{"compound": "Si-terminated IrSi(011) surface with one Si atom at 4.5 Å depth replaced by S", "system": "lattice constants ordered b < a < c", "method": "r2SCAN+rVV10 on rescaled rev-vdW-DF2 geometries", "remark": "the same calculation in rev-vdW-DF2 missed its lab check on pure metals; a whole plane shifted sideways, so it may depend on the slab's size", "ΔE for host + H₂S(g) → host with S replacing one Si + H₂(g) + Si(s) [eV]": 1.74}
{"compound": "P in place of one Mo atom 4.6 Å below the Mo(100) surface", "method": "BEEF-vdW on rescaled rev-vdW-DF2 geometries", "remark": "the same calculation in rev-vdW-DF2 missed its lab check on pure metals", "substitutional incorporation energy (P source: gaseous PH₃ minus 3/2 H₂, Mo sink: crystalline Mo) [eV]": 0.32}
{"compound": "substitutional Hf impurity at a lattice site 1.5 Å beneath the (100) surface of W", "method": "r2SCAN+rVV10 on rescaled rev-vdW-DF2 geometries", "remark": "the same calculation in rev-vdW-DF2 missed its lab check on pure metals", "formation energy of substitutional Hf on the W site (referenced to the elemental solids) [eV]": 0.15, "segregation energy E_seg with respect to the same type of site at a depth of 4.6 Å (negative if this site is favoured) [eV]": -0.04}
{"compound": "N-substituted Ti₅Si₃(0001) (one Si replaced in the terminating Si/Ti plane)", "method": "rev-vdW-DF2", "remark": "this method missed its lab check on pure metals", "substitutional incorporation energy (N source: gaseous NH₃ minus 3/2 H₂, Si sink: crystalline Si) [eV]": -0.70, "segregation energy E_seg with respect to the same type of site at a depth of 5.1 Å (negative if this site is favoured) [eV]": -2.34}
{"compound": "Pt_Ti in C49-TiSi₂(021) (Si termination, site depth 4.5 Å)", "system": "axes a < c < b, Pt relaxes off the site", "method": "RPBE on rescaled rev-vdW-DF2 geometries", "remark": "the same calculation in rev-vdW-DF2 missed its lab check on pure metals; the real surface would probably be partly covered by its own adatoms", "formation energy of substitutional Pt on the Ti site (referenced to the elemental solids) [eV]": 2.23}
{"compound": "Sn_Pt in PtSi(011) (Si-terminated, site depth 4.0 Å)", "system": "lattice constants ordered b < a < c", "method": "rev-vdW-DF2", "remark": "this method missed its lab check on pure metals; metastable, as a structure with a displaced host atom lies lower", "energy to substitute tin for platinum, with solid α-tin and solid platinum as reservoirs [eV]": 3.73}
{"compound": "one Ti-for-Al substitution 2.3 Å deep in θ-CuAl₂(001) with Al termination", "method": "BEEF-vdW on rescaled rev-vdW-DF2 geometries", "remark": "the same calculation in rev-vdW-DF2 missed its lab check on pure metals", "formation energy of substitutional Ti on the Al site (referenced to the elemental solids) [eV]": -0.18, "segregation energy E_seg with respect to the same type of site at a depth of 4.7 Å (negative if this site is favoured) [eV]": 0.14}
{"compound": "Hf-doped stepped Rh(211) (one dopant atom on the Rh site 2.2 Å below the surface)", "method": "r2SCAN+rVV10 on rescaled rev-vdW-DF2 geometries", "remark": "the same calculation in rev-vdW-DF2 missed its lab check on pure metals; the slab may have a lower magnetic state", "formation energy of substitutional Hf on the Rh site (referenced to the elemental solids) [eV]": -2.99, "segregation energy E_seg with respect to the same type of site at a depth of 4.5 Å (negative if this site is favoured) [eV]": -0.61}
{"compound": "Pt substituting for one Si atom at a depth of 0.5 Å in Si-terminated tetragonal WSi₂(112)", "method": "r2SCAN+rVV10 on rescaled rev-vdW-DF2 geometries", "remark": "the same calculation in rev-vdW-DF2 missed its lab check on pure metals", "formation energy of substitutional Pt on the Si site (referenced to the elemental solids) [eV]": -0.48, "segregation energy E_seg with respect to the same type of site at a depth of 4.4 Å (negative if this site is favoured) [eV]": -2.59}
{"compound": "Al_Si in ScSi(010) (Sc-terminated, site depth 5.4 Å)", "system": "axes c < a < b", "method": "BEEF-vdW on rescaled rev-vdW-DF2 geometries", "remark": "the same calculation in rev-vdW-DF2 missed its lab check on pure metals; run without spin, though it may be magnetic", "formation energy of substitutional Al on the Si site (referenced to the elemental solids) [eV]": 0.87}
{"compound": "substitutional As at the Al site 5.5 Å below the Al-terminated γ-TiAl(110) surface", "system": "indexing convention: 4 atoms per unit cell", "method": "RPBE on rescaled rev-vdW-DF2 geometries", "remark": "the same calculation in rev-vdW-DF2 missed its lab check on pure metals", "substitutional incorporation energy (As source: gaseous AsH₃ minus 3/2 H₂, Al sink: crystalline Al) [eV]": -0.50}
{"compound": "S_Co in CoSi₂(111) (Si-terminated, site depth 3.8 Å)", "method": "RPBE on rescaled rev-vdW-DF2 geometries", "remark": "the same calculation in rev-vdW-DF2 missed its lab check on pure metals; the thin clean slab is slightly more stable with its upper planes slid", "S-for-Co replacement energy (reservoirs: gaseous H₂S minus H₂, ferromagnetic bulk Co) [eV]": 2.39}